First-principles data

r2SCAN+rVV10 and r2SCAN run on Ca₃BiP (Pnma) finished: wavenumber of the most intense infrared band = 294 1/cm, integrated intensity of the strongest infrared absorption band = 460 km/mol, total infrared absorption intensity = 2375 km/mol, highest polar LO phonon frequency = 345 1/cm
r2SCAN run on Cd₂BeO₃ (Cmc2₁) (remark: signs depend on the cell's orientation) finished: d15 = 9.5 pC/N, d24 = 6.2 pC/N, d31 = 7.3 pC/N, d32 = 15.0 pC/N, d33 = -25.0 pC/N
HSE06 run on RbLaF₄ (Pnma) finished: high-frequency relative permittivity = 2.30, n = 1.52, refractive index anisotropy (Δn) = 0.025, reflectivity below the band gap = 0.042, α_e = 7.27 Å³ per formula unit
r2SCAN run on RbLi7Si2O8 (C2/m) finished: Δa/a (%) per 1% ΔV/V = 0.37, percent change in lattice parameter b per 1% change in volume = 0.28, Δc/c (%) per 1% ΔV/V = 0.35
r2SCAN run on Ba3Te4O11 (P-1) finished: root-mean-square displacement of Ba along one axis at 0 K = 0.040 Å, root-mean-square displacement of Te along one axis at 0 K = 0.038 Å, root-mean-square displacement of O along one axis at 0 K = 0.069 Å
r2SCAN+rVV10 and r2SCAN run on ZnInGaTe₃S (P1) (remark: signs depend on the cell's orientation) finished: d31 = -2.5 pC/N, d32 = 0.8 pC/N, d33 = 2.1 pC/N, d34 = 1.0 pC/N, d35 = -0.3 pC/N, d36 = 5.6 pC/N
r2SCAN run on KSr4(BO3)3 (Ama2) finished: maximum phonon frequency = 1341 1/cm, highest zone-centre LO frequency = 1341 1/cm, phonon band center = 435 1/cm, Debye temp. (from avg. phonon frequency) = 835 K, largest gap in the vibrational density of states (VDOS) = 224 1/cm, vibrational zero-point energy = 81.0 meV atom⁻¹
r2SCAN run on LaBiO₂S (P3m1) finished: largest component of the Pockels tensor = 10.1 pm/V, maximum electro-optic figure of merit n³r = 171 pm/V, maximum electro-optic figure of merit n³r/ε (ε along the field) = 4.81 pm/V
r2SCAN+rVV10 run on Ag(C₄H₄N₂)(NO₂) (C2/c) finished: rms vibrational amplitude of H in the a direction at 298 K = 0.227 Å, rms vibrational amplitude of H in the b direction at 298 K = 0.182 Å, u_rms of H along c at 298 K = 0.254 Å
r2SCAN run on Ni3PtSi4 (P21/m), at 600 K (remark: metallic, and in good metals electrons carry most of the heat; by r2SCAN, their part is 44 W/(m K) at 300 K; the lattice part leaves out scattering by electrons, so may be too high) finished: lattice thermal conductivity (k_L) = 2.5 W/(m·K), κ_lat without phonon-isotope scattering = 2.5 W/(m·K), lattice thermal conductivity of a polycrystal with 100 nm grains = 1.9 W/(m·K), lattice heat diffusivity = 0.80 mm²/s, C_V per unit volume = 3.15 MJ/(m³ K), specific-heat-weighted anharmonic phonon linewidth in percent of frequency = 3.0
r2SCAN+rVV10 and r2SCAN run on ZnGaAlTe₄ (I-4) (remark: signs depend on the cell's orientation) finished: piezoelectric matrix element e14 (stress-charge form) = 0.05 C/m2, piezoelectric matrix element e15 (stress-charge form) = 0.02 C/m2, piezoelectric matrix element e31 (stress-charge form) = 0.01 C/m2, piezoelectric matrix element e36 (stress-charge form) = 0.06 C/m2
r2SCAN run on Sr₂Zn₂O₂TeSe (P3m1) finished: root-mean-square displacement of Sr along one axis at 0 K = 0.043 Å, root-mean-square displacement of Zn along one axis at 0 K = 0.047 Å, root-mean-square displacement of O along one axis at 0 K = 0.060 Å, root-mean-square displacement of Te along one axis at 0 K = 0.039 Å, root-mean-square displacement of Se along one axis at 0 K = 0.043 Å
r2SCAN run on Heusler Ni2ZrGa (Fm-3m) finished: median phonon energy weighted by contribution to the resistivity at 77 K = 5.0 meV
r2SCAN run on CaRhIn (Pnma) finished: maximum phonon frequency = 206 1/cm, phonon band center = 129 1/cm, Debye temp. (from avg. phonon frequency) = 248 K, largest gap in the vibrational density of states (VDOS) = 0 1/cm, vibrational zero-point energy = 24.0 meV atom⁻¹, specific heat at constant volume at 298 K = 0.280 J/g·K
r2SCAN run on LuBiO₃ (C2/c) finished: wavenumber of the most intense infrared band = 231 1/cm, integrated intensity of the strongest infrared absorption band = 661 km/mol, total infrared absorption intensity = 4059 km/mol, highest polar LO phonon frequency = 605 1/cm
r2SCAN run on Sr₃AlO₄F (I4/mcm) finished: high-frequency relative permittivity = 3.19, ionic dielectric constant ε_ion = 13.9, n = 1.79, refractive index anisotropy (Δn) = 0.007, reflectivity below the band gap = 0.080, α_e = 12.8 Å³ per formula unit
r2SCAN run on Au3NbTe4 (P-43m) finished: powder d_eff = 12.0 pm/V, largest nonlinear optical coefficient d with fundamental and second harmonic polarised in the same direction = 16.4 pm/V, n = 3.193, Miller coefficient = 0.015 pm/V
r2SCAN run on BaSb₂B₂O₇ (R32) finished: average on-site harmonic force constant for barium = 70 N/m, average on-site harmonic force constant for antimony = 387 N/m, average on-site harmonic force constant for boron = 428 N/m, average on-site harmonic force constant for oxygen = 292 N/m
r2SCAN run on SNAS (Sr₃Al₃NbSi₂O₁₄) (remark: signs depend on the cell's orientation) finished: nonlinear optical coefficient d11 = -0.84 pm/V
r2SCAN + spin-orbit coupling run on ordered Mg₀.₅Hg₀.₅Se (Pmn2₁), holes (remark: The undoped crystal's own electrons and holes change the coefficient by 10 μV/K or more up to 10¹⁸ per cm³ at 900 K, and the second set's often at heavier doping and lower temperature too. Those values hang on the gap, and on giving electrons and holes the same relaxation time. r2SCAN usually makes a gap too narrow. HSE06 gives these bands a gap of 1.28 eV) finished: largest ratio of power factor to scattering time at 300 K = 4.6 ×10¹⁰ W/(m K² s), largest ratio of power factor to scattering time at 600 K = 12 ×10¹⁰ W/(m K² s), largest ratio of power factor to scattering time at 900 K = 23 ×10¹⁰ W/(m K² s)
HSE06 + spin-orbit coupling run on triclinic zinc molybdate, n-type carriers finished: S (600 K, doping 1e+18 cm⁻³) = -728 uV/K, S (600 K, doping 1e+19 cm⁻³) = -530 uV/K, S (600 K, doping 1e+20 cm⁻³) = -332 uV/K, S (600 K, doping 1e+21 cm⁻³) = -134 uV/K
r2SCAN run on Y₆ZnGe₂S₁₄ (P3) finished: largest component of the Pockels tensor = 2.12 pm/V, maximum electro-optic figure of merit n³r = 36.9 pm/V, maximum electro-optic figure of merit n³r/ε (ε along the field) = 1.91 pm/V
r2SCAN run on Eu2TiO5 (Pnma), at 300 K finished: lattice contribution to the thermal conductivity along a within one grain of size 100 nm = 2.7 W/(m·K), intragranular κ_lat along the b axis (grain size 100 nm) = 5.8 W/(m·K), c-axis κ_ph within one 100 nm crystallite = 2.2 W/(m·K)
r2SCAN+rVV10 run on chalcopyrite silver gallium selenide, evaluated at temperature T = 300 K finished: median free path ℓ of the phonons that carry heat = 4.1 nm, median group velocity of heat-carrying phonons = 1.3 km s⁻¹, median relaxation time of heat-carrying phonons = 3.4 ps